{"formula": "CaCd₂P₂", "sg": "P3̄m1", "case": "at 1.5 GPa", "xc": "PBEsol", "hole effective mass (harmonic mean over directions) [m0]": 0.179}
{"formula": "W₃MoS₂Se₆", "sg": "P3m1", "case": "-1.2% uniaxial strain along [11-20]", "xc": "rev-vdW-DF2", "hole effective mass (harmonic mean over directions) [m0]": 1.028}
{"formula": "SnGe₃O₈", "sg": "Immm", "xc": "PBEsol", "hole effective mass (harmonic mean over directions) [m0]": 1.328}
{"formula": "Mo₂S₃Se", "sg": "P2₁/m", "case": "+1.5% uniaxial strain along [010]", "xc": "GFN1-xTB (tight binding)", "remark": "doubtful: it relaxed to a cell whose proportions differ from the given one's by over 8%", "hole effective mass (harmonic mean over directions) [m0]": 1.071, "strain-induced change in total energy [meV per atom]": 1.615, "longitudinal stress in uniaxial tension (+) or compression (−) [GPa]": 1.841}
{"formula": "Lu₂ScAlO₆", "sg": "P6̄m2", "xc": "PBE", "hole effective mass (harmonic mean over directions) [m0]": 1.617}
{"formula": "Mg₂Zn₂S₃Se", "sg": "P3m1", "xc": "BLYP", "hole effective mass (harmonic mean over directions) [m0]": 0.429}
{"formula": "Mg₂SbCl", "sg": "R3m", "xc": "PBEsol", "hole effective mass (harmonic mean over directions) [m0]": 0.218}
{"formula": "BiSbS3", "case": "sheet", "xc": "PBE", "hole effective mass (harmonic mean over directions) [m0]": 1.234}
{"formula": "K₆ZnSe₄", "sg": "P6₃mc", "case": "+1.5% biaxial strain in the (0001) plane, other dimensions held", "xc": "r2SCAN", "hole effective mass (harmonic mean over directions) [m0]": 1.123, "strain-induced change in total energy [meV per atom]": 2.204, "mean in-plane stress (negative in compression) [GPa]": 0.771}
{"formula": "Mg3ZnSe4", "sg": "P3m1", "xc": "PBEsol", "hole effective mass (harmonic mean over directions) [m0]": 0.427}
{"formula": "Ga₅AlN₆", "sg": "Cm", "case": "+1.2% biaxial strain in the (001) plane", "xc": "PBE", "hole effective mass (harmonic mean over directions) [m0]": 0.439, "strain-induced change in total energy [meV per atom]": 4.146, "mean in-plane stress (negative in compression) [GPa]": 4.683}
{"formula": "ScSn₂BiO₆", "sg": "Imm2", "case": "at 4 GPa", "xc": "PBE", "hole effective mass (harmonic mean over directions) [m0]": 0.819}
{"formula": "SnGeS₄", "sg": "P3̄m1", "case": "+1.12% shear strain between [11-20] and [0001]", "xc": "rev-vdW-DF2", "remark": "doubtful", "hole effective mass (harmonic mean over directions) [m0]": 0.971}
{"formula": "MoSeTe", "sg": "P3̄m1", "xc": "GLLB-SC", "hole effective mass (harmonic mean over directions) [m0]": 1.243}
{"formula": "MgZnGe₂O₆", "sg": "R3", "case": "on the lattice of MgZnSn2O6", "xc": "LDA", "hole effective mass (harmonic mean over directions) [m0]": 1.956}
{"formula": "Sc8AlInN10", "sg": "R-3m", "xc": "LDA", "remark": "doubtful: the gap is so narrow that the bands may be inverted", "hole effective mass (harmonic mean over directions) [m0]": 0.571}
{"formula": "Zn₂SSe", "sg": "P3m1", "case": "+1.5% uniaxial strain along [11-20]", "xc": "PBEsol", "hole effective mass (harmonic mean over directions) [m0]": 0.358, "strain-induced change in total energy [meV per atom]": 1.131, "longitudinal stress in uniaxial tension (+) or compression (−) [GPa]": 1.238}
{"formula": "HfSn₃S₄Se₄", "case": "nanosheet", "xc": "PBE", "remark": "doubtful: the gap is so narrow that the bands may be inverted", "hole effective mass (harmonic mean over directions) [m0]": 0.322}
{"formula": "ScBi2AlO6", "sg": "R3", "case": "+3% biaxial strain in the (0001) plane", "xc": "SCAN", "remark": "doubtful", "hole effective mass (harmonic mean over directions) [m0]": 2.399}
{"formula": "Sc₃InAl₃N₇", "sg": "I4mm", "case": "+6.75% shear strain between [110] and [001]", "xc": "PBEsol", "remark": "doubtful: the gap is so narrow that the bands may be inverted", "hole effective mass (harmonic mean over directions) [m0]": 0.527}
{"formula": "Ga₅AlP₅As", "sg": "Cm", "xc": "LDA", "hole effective mass (harmonic mean over directions) [m0]": 0.224}
{"formula": "Pb₇Bi₄Se₁₃", "sg": "C2/m", "case": "+1% uniaxial strain along [100], other dimensions held", "xc": "PBEsol", "hole effective mass (harmonic mean over directions) [m0]": 1.578, "strain-induced change in total energy [meV per atom]": 0.578, "longitudinal stress in uniaxial tension (+) or compression (−) [GPa]": 0.681}
{"formula": "yttrium oxide", "sg": "P2₁/m", "xc": "LDA", "hole effective mass (harmonic mean over directions) [m0]": 1.159}
{"formula": "Sn3Ge3N8", "sg": "P-6", "xc": "PBEsol", "remark": "doubtful", "hole effective mass (harmonic mean over directions) [m0]": 1.748}
{"formula": "Ga₃Al₅As₈", "sg": "P3m1", "case": "+2.4% biaxial strain in the (11-20) plane", "xc": "r2SCAN", "hole effective mass (harmonic mean over directions) [m0]": 0.212, "strain-induced change in total energy [meV per atom]": 12.81, "mean in-plane stress (negative in compression) [GPa]": 3.695}
{"formula": "Sb₃AsSe₃", "sg": "R3m", "case": "-1.2% uniaxial strain along [1-100]", "xc": "PBE+D3(BJ)", "remark": "doubtful", "hole effective mass (harmonic mean over directions) [m0]": 0.715}
{"formula": "Ga₃Nb₃N₈", "sg": "Pm", "xc": "PBE", "remark": "doubtful", "hole effective mass (harmonic mean over directions) [m0]": 1.381}
{"formula": "CdZn₃S₂Se₂", "sg": "P3m1", "xc": "PBEsol", "hole effective mass (harmonic mean over directions) [m0]": 0.351}
{"formula": "Ga₅P₃As₂", "sg": "R3m", "case": "+1.2% biaxial strain in the (0001) plane", "xc": "PBE", "hole effective mass (harmonic mean over directions) [m0]": 0.124, "strain-induced change in total energy [meV per atom]": 3.179, "mean in-plane stress (negative in compression) [GPa]": 1.891}
{"formula": "SnSiO4", "sg": "P21", "case": "-1.5% biaxial strain in the (010) plane, other dimensions held", "xc": "PBEsol", "remark": "doubtful", "hole effective mass (harmonic mean over directions) [m0]": 4.553}
{"formula": "Sc2Te3", "case": "sheet, +1% uniaxial strain along a shortest lattice vector", "xc": "PBE", "hole effective mass (harmonic mean over directions) [m0]": 0.175, "strain-induced change in total energy [meV per atom]": 0.526, "in-plane uniaxial stress (+ tensile, − compressive) [N/m]": 0.605}
{"formula": "GeSi2O6", "sg": "C222", "xc": "r2SCAN+rVV10", "remark": "doubtful", "hole effective mass (harmonic mean over directions) [m0]": 2.933}